First-principles data

With ωB97M-V//ωB97X-D3(BJ), we obtain for the gas-phase dissociation Hf(OiPr)2⁺ → Hf(OiPr)⁺ + OiPr (remark: not checked against measurements) a fragmentation energy at 0 K of 5.05 eV.
Calculations on the gas-phase dissociation AsH2(NHMe)⁺ → AsH(NHMe)⁺ + H with ωB97M-V//ωB97X-D3(BJ) (remark: not checked against measurements) yield a fragmentation energy at 0 K of 1.65 eV.
Calculations on the gas-phase dissociation HfH2F2⁺ (rearranged) → HfHF2⁺ + H with ωB97M-V//ωB97X-D3(BJ) (remark: not checked against measurements) yield a fragmentation energy at 0 K of 1.70 eV.
Calculations on the gas-phase dissociation ZnCl(dmp)⁺ → ZnCl + dmp⁺ (rearranged) (dmp: 3-dimethylaminopropyl) with ωB97M-V//ωB97X-D3(BJ) (remark: not checked against measurements) yield a fragmentation energy at 0 K of 0.57 eV.
Calculations on the gas-phase dissociation Co(CO)(NO)(NCMe)⁺ → Co(NO)(NCMe)⁺ (rearranged) + CO (NCMe: acetonitrile) with ωB97M-V//ωB97X-D3(BJ) (remark: not checked against measurements; far from the other functionals; spin-contaminated; a ground state's spin is unsure) yield a fragmentation energy at 0 K of 0.78 eV.
Calculations on the gas-phase dissociation ZrCpBr2⁻ → ZrCpBr + Br⁻ with ωB97M-V//ωB97X-D3(BJ) (remark: not checked against measurements; a ground state's spin is unsure) yield a fragmentation energy at 0 K of 2.31 eV.
Calculations on gas-phase elimination of an atomic hydrogen anion from SiHFClI⁻ to leave SiFClI with ωB97M-V//ωB97X-D3(BJ) (remark: not checked against measurements) yield a fragmentation energy at 0 K of 3.88 eV.
Calculations on the dissociation of gas-phase SiF2BrI⁺ into SiFBrI⁺ and F with ωB97M-V//ωB97X-D3(BJ) (remark: not checked against measurements) yield a fragmentation energy at 0 K of 4.08 eV.
Calculations on the unimolecular decomposition InF(OH)2⁻ → OH + InF(OH)⁻ in vacuum with ωB97M-V//ωB97X-D3(BJ) (remark: not checked against measurements) yield a fragmentation energy at 0 K of 2.31 eV.
With ωB97M-V//ωB97X-D3(BJ), we obtain for the gas-phase dissociation Mg(OH)(OtBu)⁺ → Mg(OH)⁺ + OtBu (remark: not checked against measurements) a fragmentation energy at 0 K of 2.71 eV.
With ωB97M-V//ωB97X-D3(BJ), we obtain for the formation of LaH(NH2)⁺ by gas-phase elimination of atomic H from the rearranged molecular ion LaH2(NH2)⁺ (remark: not checked against measurements) a fragmentation energy at 0 K of 1.64 eV.
With ωB97M-V//ωB97X-D3(BJ), we obtain for the NbO⁻ + H dissociation channel of isolated Nb(O)H⁻ (remark: not checked against measurements; a ground state's spin is unsure) a fragmentation energy at 0 K of 2.70 eV.